Calculated properties

| compound | symmetry | system | theory | remark | ΔE_f [eV/atom] | experiment |
|---|---|---|---|---|---|---|
| AlTi | Pmma, no. 51 | - | DFT-LDA | doubtful: it includes the strain energy of another functional's geometry | -0.32 | AlTi (P4/mmm): formation enthalpy = -75 kJ/mol (298 K) |
| TlBaAs | P3m1, no. 156 | - | r2SCAN meta-GGA | - | -0.87 | - |
| ZrHf5O6 | P-6, no. 174 | - | MACE-MPA-0 (machine-learned potential) | - | -2.46 | - |
| Ga5N3As2 | C2, no. 5 | - | DFT-LDA | doubtful: it includes the strain energy of another functional's geometry | -0.40 | - |
| SnCoU | P-62m, no. 189 | - | r2SCAN meta-GGA | doubtful: it includes the strain energy of another functional's geometry | -0.20 | - |
| Al2GaAs2Sb | Imm2, no. 44 | - | HSE06 hybrid DFT | - | -0.46 | - |
| TiZrHf2Se8 | P2/m, no. 10 | - | rVV10 | - | -1.23 | - |
| TaNb3Mn2In2 | I4/mmm | - | r2SCAN meta-GGA | - | 0.06 | - |
| PbGe2Br6 | C2/m | sheet, 1 layer | r2SCAN meta-GGA | doubtful: it includes the strain energy of another functional's geometry | -0.82 | - |
| Ca2CoMoO6 | I4/m | - | MS-PBEl | doubtful: it includes the strain energy of another functional's geometry | -2.18 | - |
| Ni4Ru5CoRh2 | Cm, no. 8 | - | DFT (PBEsol) | doubtful: it relaxed to a cell whose proportions differ from the given one's by over 8% | 0.12 | - |
| Sc2W2C3 | C2/m | - | r2SCAN+SOC | doubtful: it includes the strain energy of another functional's geometry | -0.56 | - |
| SnHf3S4Se2Te2 | Cm, no. 8 | - | rev-vdW-DF2 | - | -1.10 | - |
| GaPd2Ba | P63/mmc, no. 194 | - | r2SCAN meta-GGA | - | -0.72 | - |
| Ti3Pt2NiGe3 | Imm2 | - | MACE-MPA-0 (machine-learned potential) | - | -0.77 | - |
| Pt3TeSe4S | Cm, no. 8 | - | rev-vdW-DF2 | - | -0.38 | - |
| K2TlBr3 | Immm | - | SCAN+rVV10 | doubtful: it includes the strain energy of another functional's geometry | -1.74 | - |
| Al2Rh3Mo | P4/mmm, no. 123 | - | WC | doubtful: it includes the strain energy of another functional's geometry | -0.75 | - |
| Co2TaB4 | Immm, no. 71 | - | HSE06 hybrid DFT | doubtful: it includes the strain energy of another functional's geometry | -0.40 | - |
| In8Se3S | Cm | - | HSE06 hybrid DFT | - | -0.33 | - |
| SnAu2SrSe2S2 | C2, no. 5 | - | PET-MAD-S 1.6 (machine-learned potential) | doubtful: it relaxed to a cell whose proportions differ from the given one's by over 8% | -0.80 | - |
| CaSrF2 | R-3m, no. 166 | - | SOGGA | doubtful: it includes the strain energy of another functional's geometry | -2.85 | - |
| pyrite-type PbO2 | - | - | DFT-LDA | doubtful: it includes the strain energy of another functional's geometry | -1.22 | PbO2 (P42/mnm): formation enthalpy = -65 kcal/mol (291 K) |
| InZnRhSr | R3m, no. 160 | - | DFT (PBEsol) | - | -0.34 | - |
| W4NbS10 | Cm, no. 8 | - | r2SCAN meta-GGA | doubtful: it includes the strain energy of another functional's geometry | -0.98 | - |
| Ir2WV | Imma, no. 74 | - | r2SCAN meta-GGA | - | -0.36 | - |
| ScNbO4 | C2/m | - | HSE06 hybrid DFT | - | -3.23 | - |
| AlCrSe3 | P21/m, no. 11 | - | rVV10 | - | -0.61 | - |
| Ti4TaC5 | I4/m, no. 87 | - | DFT (PBEsol) | - | -0.93 | - |
| Al4V2Y | I4/mmm, no. 139 | - | SOGGA | doubtful: it includes the strain energy of another functional's geometry | -0.34 | - |
| Mn2Fe5Co | R3m | - | PET-OMat-S (machine-learned potential) | - | 0.08 | - |
| AlGaInSb3 | P3m1, no. 156 | - | r2SCAN meta-GGA | - | -0.23 | - |